clean Ge(001)-(2×1) apart from the reaction site, reaction BCl* → B* + Cl* (decomposition of an adsorbed fragment; the group's Cl moves to a surface Ge atom that is two bonds from its site) bridging the two atoms of one dimer (Ge and Ge), 2.56 nm² surface cell by rev-vdW-DF2//r2SCAN+rVV10 (remark: r2SCAN+rVV10 missed its lab check on barriers) -> forward reaction barrier, E_a,fwd 1.08 eV, activation energy of the reverse reaction 0.99 eV
β-Si₃N₄(0001) slab with 6.0 NH₂ and 6.0 NH surface sites per nm², reaction N-Ti(NH2)2(NMe2)* + NH3 → N-Ti(NH2)3* + HNMe2 (co-reactant's ligand exchange; following N-H* + Ti(NMe2)4 → N-Ti(NMe2)3* + HNMe2 and then N-Ti(NMe2)3* + NH3 → N-Ti(NH2)(NMe2)2* + HNMe2 and then N-Ti(NH2)(NMe2)2* + NH3 → N-Ti(NH2)2(NMe2)* + HNMe2; the grafted Ti is bonded to one NH of the surface), 1.50 nm² supercell by rev-vdW-DF2//r2SCAN+rVV10 (remark: r2SCAN+rVV10 missed its lab check on barriers) -> ΔE‡ relative to the adsorbed reactants 0.97 eV, E_TS relative to the separated reactants 0.54 eV, transition-state energy relative to the adsorbed products 0.32 eV, overall kinetic barrier (largest E_later − E_earlier over all pairs of states, counting desorption) 0.97 eV
hydroxylated wurtzite ZnO(0001) surface with a bridging OH density of 5.6 nm⁻², reaction O-H* + Ga(NMe2)3 → O-Ga(NMe2)2* + HNMe2 (first ligand exchange), 1.08 nm² surface cell by RPBE//r2SCAN+rVV10 (remark: r2SCAN+rVV10 missed its lab check on barriers; a higher saddle may lie on the way; a more strongly bound state lies off this path; the polar slab has an unscreened field) -> activation energy with respect to the adsorbed reactant 0.44 eV
Si(100)-2×1 slab with one NH₂ on every dimer atom on one side of the row and one H on every dimer atom on the other, reaction N-H* + SiH3(NiPr2) → N-SiH3* + HNiPr2 (first ligand exchange), 1.18 nm² supercell by HSE06-D3(BJ)//r2SCAN+rVV10 with a ωB97M-V cluster correction (remark: r2SCAN+rVV10 missed its lab check on barriers) -> ΔE‡ relative to the adsorbed reactants 0.90 eV, E_TS relative to the separated reactants 0.40 eV, transition-state energy relative to the adsorbed products 1.34 eV, overall kinetic barrier (largest E_later − E_earlier over all pairs of states, counting desorption) 0.90 eV
α-cristobalite SiO₂(101) with 4.9 Si-CH₃ per nm², etch step (*O)3Si(CH3) + HF(g) + HF(g) → (*O)3SiF + CH4(g) + HF(g) (HF replacing CH3, with a second HF as the proton's relay), 1.63 nm² surface cell by RPBE//r2SCAN+rVV10 (remark: r2SCAN+rVV10 missed its lab check on barriers) -> reaction barrier measured from the adsorbed initial state 2.41 eV, barrier height relative to the separated reactants 2.00 eV, transition-state energy relative to the adsorbed products 3.71 eV
hydroxylated HfO₂ (monoclinic) (-111), 2.3 terminal + 2.3 bridging OH/nm^2, reaction Co(CO)3(NO) → Co(CO)2(NO)* + CO (neutral ligand's displacement), 1.31 nm² surface cell by r2SCAN+rVV10 (remark: not checked against measurements; a higher saddle may lie on the way; a more strongly bound state lies off this path) -> activation energy with respect to the adsorbed reactant 1.02 eV, overall kinetic barrier for reaction and desorption (largest cumulative climb between any state and a later one) 1.16 eV
otherwise bare InN(11-20), reaction NH3(g) + H* → NH2* + H2(g) (exchange with a surface group; the molecule's H atom bonds to the surface group's H atom, and the rest of the molecule stays on the surface) at a surface In atom, 1.40 nm² surface cell by rev-vdW-DF2//r2SCAN+rVV10 (remark: not checked against measurements; a higher saddle may lie on the way; a lower path may exist; the barrier may be largely the molecule's release from another site; the saddle covers only a later part of the step) -> activation energy with respect to the adsorbed reactant 1.59 eV, transition state energy with respect to the isolated reactants 0.08 eV, overall kinetic barrier for reaction and desorption (largest cumulative climb between any state and a later one) 1.62 eV
fluorinated monoclinic ZrO₂(-111) (F: 18.0 nm⁻²), etch step *ZrF4 + HCl(g) → *ZrF4-Cl + H (on 1 O), where Cl is shared with Zr (HCl splitting its H-Cl bond), initial Zr coordination: O at 1.97, O at 1.99, O at 2.24, F at 2.02, F at 2.07, F at 2.16, F at 2.36 Å, lateral cell area 1.33 nm² by r2SCAN+rVV10 (remark: not checked against measurements; a lower path may exist; the saddle may be that of another motion; the surface is metastable, as it has a lower form) -> reaction barrier measured from the adsorbed initial state 1.43 eV, barrier height relative to the separated reactants 1.03 eV, effective barrier (largest energy rise from an earlier to a later state along the pathway) 1.43 eV